Computed values

At the hybrid DFT (HSE06) level, nitrogen on the oxygen site near the interface of a-HfO2 on a-InGaZn4O7 (at a depth of 1.9 Å in amorphous InGaZn4O7 from interface 2, with 1 Ga, 1 In and 2 Zn nearest neighbors) (remark: one site in one model; includes a wider rearrangement of the stack; not converged with the cell's size; this method missed its lab check) shows a U_eff (q = +2) of -1.72 eV, a U_eff (q = +1) of -0.41 eV and a U_eff (q = 0) of 0.41 eV.
According to HISS, W on Hf's site near the interface of monoclinic HfO2(001) on amorphous SiO2 (site 1.1 Å inside monoclinic HfO2, counted from interface 2, coordinated to 7 O) (remark: one site in one model; the same calculation in HSE06 missed its lab check) has a U_eff (q = +1) of 0.80 eV and a U_eff (q = 0) of 1.54 eV.
According to TASK, interstitial-type O defect near the boundary of non-crystalline ZrO2 on non-crystalline Al2O3 (inside the amorphous Al2O3 film, 4.9 Å off interface 1, +2 state bonded to 2 aluminum and 1 oxygen, -2 state bonded to 4 aluminum) (remark: one site in one model; includes a wider rearrangement of the stack; not converged with the cell's size; the same calculation in HSE06 missed its lab check) has a U_eff (q = 0) of 1.69 eV and a U_eff (q = -1) of -0.19 eV.
At the DFT (r2SCAN) level, V_Al near the Al2O3/Al0.25Ga0.75N(0001) interface (4.1 Å into Al0.25Ga0.75N from interface 2, N-face Al0.25Ga0.75N (000-1) / Al2O3, 4-fold N coordination) (remark: one site in one model; the defect moves or rebonds away from this site; a broken-symmetry spin state; the same calculation in HSE06 missed its lab check) shows a U_eff (q = +2) of -0.43 eV and a U_eff (q = +1) of 0.15 eV.
At the hybrid DFT (HSE06) level, interstitial H near the interface of Al2O3 on cation-terminated In0.5Ga0.5As(001) (0.4 Å into the amorphous Al2O3 from interface 1, the upper cation-terminated (001) face of In0.5Ga0.5As against Al2O3, bonded to 1 O at charge +1, bonded to 1 In at charge -1) (remark: one site in one model; includes a wider rearrangement of the stack; the H stays a proton, with its electrons on the stack's own atoms; not converged with the cell's size; a charge may be bound only by the small cell; this method missed its lab check) shows a U_eff (q = 0) of -0.69 eV.
At the HISS level, an O vacancy near the interface of Hf0.5Zr0.5O2/SiO2 on the (001) surface of Si (0.2 Å into the Si from interface 4, the lower (001) face of Si against SiO2, at a site bonded to 2 Si) (remark: one site in one model; the same calculation in HSE06 missed its lab check) shows a U_eff (q = -1) of -1.28 eV.
According to TASK, interstitial H near the interface of SiO2 on Si0.75Ge0.25(001) strained to Si (1.0 Å into the amorphous SiO2 from interface 2, bonded to 1 O at charge +1, bonded to 1 Si at charge -1) (remark: one site in one model; its rebonding leaves an atom further out short of a bond; the same calculation in HSE06 missed its lab check) has a U_eff (q = 0) of 0.53 eV.
At the hybrid DFT (HSE06) level, an O vacancy near the interface of GeO2 on Ge(110) (0.6 Å into the amorphous GeO2 from interface 1, at a site bonded to 2 Ge) (remark: one site in one model; this method missed its lab check) shows a U_eff (q = +1) of -0.33 eV.
At the DFT (r2SCAN) level, interstitial hydrogen near the interface of a HfO2 layer on Ga-terminated GaAs(001) (2.5 Å into the GaAs from interface 2, the lower cation-terminated (001) face of GaAs against HfO2, bonded to 1 As at charge +1, bonded to 1 Ga at charge -1) (remark: one site in one model; the same calculation in HSE06 missed its lab check) shows a U_eff (q = 0) of -0.77 eV.
At the DFT (r2SCAN) level, a Si vacancy near the SiO2/Si(111) interface (1.9 Å into the Si from interface 1, at a site bonded to 4 Si) (remark: one site in one model; a nearby site is lower; a lower state of another sort isn't counted; the carrier is trapped on other atoms nearby; the same calculation in HSE06 missed its lab check) shows a U_eff (q = -1) of -0.03 eV.
At the DD-PBE0 level, self-trapped holes (a peroxide at charge +2) in amorphous In-Ga oxide (In:Ga = 1:5) (on atoms within several Å of an O site at the top of the valence band, initially bonded to Ga (1.77 Å) and Ga (1.78 Å)) (remark: a learned potential made the glass; not checked against measurements, and a related check on crystals missed; a single hole may be bound too weakly; one site in one model) shows an effective correlation energy U of -0.55 eV.
According to DFT (r2SCAN), a vacancy on an O site near the interface of SiO2 with polar-face 4H-SiC (structure model 3) (1.1 Å into the a-SiO2 from interface 1, (0001) Si face of 4H-SiC in contact with SiO2, bonded to 2 Si) (remark: one site in one model; the same calculation in HSE06 missed its lab check) has a U_eff (q = +1) of -0.07 eV and a U_eff (q = 0) of 2.85 eV.
At the hybrid DFT (HSE06) level, vacant Ga site near the interface of pseudomorphic Al0.5Ga0.5N on GaN(0001) (6.2 Å into the GaN from interface 1 (Ga-face (0001) GaN against Al0.5Ga0.5N), site bonded to 4 N) (remark: one site in one model; this method missed its lab check) shows a U_eff (q = -1) of 0.43 eV and a U_eff (q = -2) of 0.41 eV.
At the DFT (r2SCAN) level, a near-interface P vacancy, Al2O3 on In-terminated (001) InP (1.9 Å into the InP from interface 2, the lower cation-terminated (001) face of InP against Al2O3, at a site bonded to 4 In) (remark: one site in one model; the defect moves or rebonds away from this site; includes a wider rearrangement of the stack; the same calculation in HSE06 missed its lab check) shows a U_eff (q = +2) of -0.22 eV, a U_eff (q = +1) of 0.84 eV and a U_eff (q = 0) of 0.24 eV.
At the hybrid DFT (HSE06) level, interstitial-type O defect near the boundary of non-crystalline HfO2 on non-crystalline In3GaZn2O8 (host: amorphous HfO2, depth from interface 2: 0.8 Å, coordination at charge 0: 3 Hf + 1 Zn, at charge -2: 3 Hf + 1 Zn) (remark: one site in one model; this method missed its lab check) shows a U_eff (q = -1) of -0.66 eV.
According to TASK, H interstitial near the interfaces of ZrO2 on SiO2 on Si(001) (d = 2.1 Å into a-SiO2 from the first SiO2/ZrO2 interface (interface 2), 1×O in the +1 state, 1×Zr in the -1 state) (remark: one site in one model; the same calculation in HSE06 missed its lab check) has a U_eff (q = 0) of -4.63 eV.
According to hybrid DFT (HSE06), a near-interface V_Ga at HfO2/GaN(0001) (6.1 Å into the GaN from interface 1 (Ga-face (0001) GaN against HfO2), site bonded to 4 N) (remark: one site in one model; a broken-symmetry spin state; this method missed its lab check) has a U_eff (q = 0) of 0.68 eV.
At the hybrid DFT (HSE06) level, Cu on Ga's site near the interface of amorphous Al2O3 on amorphous InGa3Zn2O8 (0.4 Å into the amorphous InGa3Zn2O8 from interface 1, at a site bonded to 4 O) (remark: one site in one model; includes a wider rearrangement of the stack; involves a charge at which the stack's own anions bond to each other; not converged with the cell's size; an unsure charge correction; a broken-symmetry spin state; its depth differs with its charge) shows a U_eff (q = +3) of -1.85 eV.
According to hybrid DFT (HSE06), Ge on Si's site near the interface of HfO2/SiO2 on Si(001) (1.2 Å into the amorphous SiO2 from interface 2, the first interface of SiO2 with HfO2, at a site bonded to 4 O) (remark: one site in one model; includes a wider rearrangement of the stack; this method missed its lab check) has a U_eff (q = -1) of -1.47 eV.
At the DFT (r2SCAN) level, interstitial-type O defect near the boundary of non-crystalline Al2O3 on non-crystalline SiO2 (on the a-Al2O3 side, 2.0 Å from interface 1, bonds to Al: 3 at charge +2, 4 at charge -2) (remark: one site in one model; includes a wider rearrangement of the stack; the defect moves or rebonds away from this site; not converged with the cell's size; an unsure charge correction; the same calculation in HSE06 missed its lab check) shows a U_eff (q = -1) of -0.52 eV.
At the hybrid DFT (HSE06) level, interstitial-type O defect near the boundary of non-crystalline SiO2 on non-crystalline InGaZnO4 (5.7 Å inside amorphous InGaZnO4 from interface 1, coordinated by 1 In, 1 O and 1 Zn in the +2 charge state and by 2 Ga, 1 In and 1 Zn in the -2 state) (remark: one site in one model; includes a wider rearrangement of the stack; the defect moves or rebonds away from this site; not converged with the cell's size; its depth differs with its charge; this method missed its lab check) shows a U_eff (q = -1) of -0.99 eV.
At the hybrid DFT (HSE06) level, a Si vacancy near the SiO2/Si0.5Ge0.5(001) interface (Si0.5Ge0.5 strained to Si) (at a depth of 0.6 Å in amorphous SiO2 from interface 1, with 1 Ge, 2 O and 1 Si nearest neighbors) (remark: one site in one model; its rebonding leaves an atom further out short of a bond; not converged with the cell's size; this method missed its lab check) shows a U_eff (q = -1) of 0.58 eV.
At the TASK level, a Ga vacancy near the interface of pseudomorphic Al0.25Ga0.75N on GaN(0001) (1.6 Å into the Al0.25Ga0.75N from interface 1, the Ga face, (0001), of GaN against Al0.25Ga0.75N, at a site bonded to 4 N) (remark: one site in one model; a broken-symmetry spin state; the same calculation in HSE06 missed its lab check) shows a U_eff (q = 0) of 0.86 eV.
At the HISS level, a near-interface V_W in a-HfO2/1L WSe2 (3.2 Å into the 2D WSe2 monolayer from interface 1, 6 Se nearest neighbours) (remark: one site in one model; the carrier is trapped on other atoms nearby; the defect moves or rebonds away from this site; the same calculation in HSE06 missed its lab check) shows a U_eff (q = +1) of 0.56 eV, a U_eff (q = 0) of -0.24 eV and a U_eff (q = -1) of 0.23 eV.
At the HISS level, O interstitial in an amorphous Ga-Zn mixed oxide (Ga:Zn = 5:1 by moles of metal) (peroxide site (stable at charge 0), O(1) coordinated by Ga 1.89 Å, O(2) by Ga 1.93 Å and Ga 1.96 Å) (remark: a learned potential made the glass; not checked against measurements, and a related check on crystals missed; a single hole may be bound too weakly; one site in one model; a lower form of another sort isn't counted) shows an effective correlation energy U of -1.45 eV.
According to hybrid DFT (HSE06), an N vacancy near the interface of SiO2 on polar GaN surfaces (d = 0.7 Å from interface 2 into GaN, (000-1) N-face of GaN abutting SiO2, NN: 3 Ga + 1 Si) (remark: one site in one model; the defect moves or rebonds away from this site; includes a wider rearrangement of the stack; this method missed its lab check) has a U_eff (q = +2) of -1.93 eV.
According to hybrid DFT (HSE06), nitrogen substituting for oxygen in amorphous indium gallium zinc oxide (In:Ga:Zn = 2:2:1) (O site, d(Ga–O) = 1.85, 1.86 Å and d(In–O) = 2.25 Å in the defect-free cell) (remark: a learned potential made the glass; not checked against measurements, and a related check on crystals missed; a single hole may be bound too weakly; one site in one model; includes a lasting rearrangement of the glass) has an effective correlation energy U of 0.04 eV.
According to hybrid DFT (HSE06), a Ga vacancy near the interface of Al2SiO5 on GaN(0001) (1.5 Å into the GaN from interface 2, the N face, (000-1), of GaN against Al2SiO5, at a site bonded to 4 N) (remark: one site in one model; the defect moves or rebonds away from this site; includes a wider rearrangement of the stack; not converged with the cell's size; this method missed its lab check) has a U_eff (q = +3) of 0.82 eV and a U_eff (q = +2) of 0.47 eV.
At the hybrid DFT (HSE06) level, gallium on the aluminum site near the Al2O3/GaN(0001) interface (interface 2 between GaN (N face, (000-1)) and amorphous Al2O3, 4.9 Å into the Al2O3, 5 O nearest neighbours) (remark: one site in one model; includes a wider rearrangement of the stack; not converged with the cell's size; this method missed its lab check) shows a U_eff (q = -1) of -1.88 eV.
According to hybrid DFT (HSE06), oxygen interstitial (O_i) in a-In-Ga-Zn-O with In:Ga:Zn = 4:2:3 (at a site where it rests at charge 0 as a peroxide ion, with O bonded to In at 2.14 Å, In at 2.25 Å, In at 2.34 Å, and O bonded to In at 2.15 Å) (remark: a learned potential made the glass; not checked against measurements, and a related check on crystals missed; a single hole may be bound too weakly; one site in one model; includes a lasting rearrangement of the glass) has an effective correlation energy U of -0.80 eV.
According to HISS, interstitial H near the interface of SiO2 on the polar faces of Al0.25Ga0.75N (1.0 Å into the amorphous SiO2 from interface 1, the metal face, (0001), of Al0.25Ga0.75N against SiO2, bonded to 1 O at charge +1, bonded to 1 Ga at charge -1) (remark: one site in one model; the H stays a proton, with its electrons on the stack's own atoms; the same calculation in HSE06 missed its lab check) has a U_eff (q = 0) of -1.50 eV.
According to HISS, interstitial-type C defect near the boundary of non-crystalline Al2O3 on non-crystalline InGaZn4O7 (0.1 Å into the amorphous Al2O3 from interface 2, bonded to 2 O + 1 Zn at charge +3, bonded to 1 Ga + 1 O + 1 Zn at charge 0) (remark: one site in one model; includes a wider rearrangement of the stack; the defect moves or rebonds away from this site; the same calculation in HSE06 missed its lab check) has a U_eff (q = +2) of 4.50 eV and a U_eff (q = +1) of -2.00 eV.